Crystal	Case	Functional	Remark	Result
Ir(111) with a terrace F density of 1.0 per nm²	etch step *Ir + *F → IrF(g) (the Ir is an adatom, and takes F from the terrace), in-plane supercell area: 1.02 nm2	rev-vdW-DF2//r²SCAN+rVV10	not checked against measurements; another form of the site takes a further ligand with no barrier; its electronic state is in doubt; the open-shell product is less sure	energy of reaction with the products at infinite separation 4.82 eV
methylated amorphous SiO$_2$ with 2.8 Si-CH$_3$/nm² and 1.4 OH/nm² (model of SiOCH)	reaction BuCCH → C6H9* + H* (by C-H scission, opening one of the surface's Si-O bonds; BuCCH = 1-hexyne), 1.45 nm² periodic slab model	rev-vdW-DF2//r²SCAN+rVV10	not checked against measurements; one patch of a glass that a learned potential made; the slab may have a lower form	ΔE$_r$ for forming the adsorbed products from the non-interacting reactants, with the surface annealed -0.37 eV